| compound | space group | functional | volume [Å³/atom] |
|---|---|---|---|
| TeSe2 | P21 | r²SCAN+rVV10 | 31.1 |
| LaCoNiP2 | I-4m2 | DFT (r2SCAN) | 16.1 |
| Ta3FeRu2 | Cmmm, no. 65 | DFT (r2SCAN) | 15.4 |
| LaBiZnFeO6 | Pc, no. 7 | r²SCAN+U | 13.6 |
| La4N2S3 | C2/m, no. 12 | r²SCAN+rVV10 | 24.9 |
| NaGaHfBr6 | P-31c, no. 163 | r²SCAN+rVV10 | 31.3 |
| La6NiSn2 | Fm-3m, no. 225 | DFT (r2SCAN) | 31.0 |
| Li2HgHfF8 | I-4, no. 82 | DFT (r2SCAN) | 11.6 |
| PtAuIn4 | P4/mmm, no. 123 | DFT (r2SCAN) | 22.7 |
| Fr2GeS3 | C2/m, no. 12 | r²SCAN+rVV10 | 34.9 |
| KAgMnBr6 | P312, no. 149 | r²SCAN+U+rVV10 | 31.6 |
| Tl2TcCl4F2 | C2/m, no. 12 | r²SCAN+rVV10 | 22.5 |